Simulation summary

| crystal | symmetry | method | calculated band gap [eV] |
|---|---|---|---|
| YAlO3 | R32 | PBE | 4.1 |